Calculated properties

Q: What does DFT-PBEsol give for LaScNi2Sn2 [P-3m1] (+1.5% shear strain between [11-20] and [0001]) (remark: without LO-TO splitting)?
A: The top zone-centre optical mode is 233 cm^-1.

Task: estimate the hybrid DFT (HSE06) result for ScGe2SbSe5 [P3m1].
Answer: computed bandgap energy 0.00 eV

Q: What does DFT-PBEsol give for Mg3CdSSeTe2 [Cm]?
A: The computed bandgap energy is 1.50 eV.

Task: estimate the rev-vdW-DF2 result for Sc2AlGa [P4/mmm].
Answer: computed bandgap energy 0.00 eV

Q: What does PET-MAD-S 1.6 (machine-learned potential) give for RbLiZrF6 [P312]?
A: The B0 is 28 GPa.

Q: What does DFT-PBEsol give for TeOBr2 [Pca21] (remark: doubtful: it includes the strain energy of another functional's geometry)?
A: The formation enthalpy is -0.60 eV atom⁻¹.

Q: What does PBE0 give for Na3AgBr3I [Pm-3m] (remark: doubtful: the cell and its end members may not have kept one structure)?
A: The enthalpy of mixing ΔH_mix from the Pm-3m end members Na4Br3I and Ag4Br3I is 21.39 meV atom⁻¹.

Q: What does DFT-PBEsol give for Pd2CuSn4 [R-3m] (external pressure of 1 GPa)?
A: The electronic DOS in a window of about ±0.2 eV centered on the Fermi energy is 0.361 states/eV per atom.

Q: What does DFT (r2SCAN) give for PtAl4Si [R-3m]?
A: The ρ0 × λ (∥ c) is 25.49 10⁻¹⁶ Ω m².

Q: What does DFT-PBEsol give for Ti4AgAl5 [P4/mmm] (in the unit cell of Ni4AgAl5)?
A: The electronic DOS in a window of about ±0.2 eV centered on the Fermi energy is 0.616 states/eV per atom.

Task: estimate the GAM result for V3SnN [Pm-3m].
Answer: computed bandgap energy 0.00 eV

Task: estimate the hybrid DFT (HSE06) result for B6SbP5 [P31m].
Answer: CBM effective mass 0.34 mₑ

Task: estimate the DFT-PBEsol result for BaPb2MgO [P4/mmm].
Answer: minimum optical phonon frequency ω_min at the Γ point (imaginary modes negative) -125.2 cm^-1

Task: estimate the hybrid DFT (HSE06) result for In2Ga2PSb3 [Cm] (external pressure of 6 GPa).
Answer: computed bandgap energy 1.20 eV

Task: estimate the HISS result for V2Al [Cmcm].
Answer: volume 13.5 Å³/atom

Task: estimate the optB88-vdW result for Mg2YSi2 [P4/mmm].
Answer: volume 20.1 Å³/atom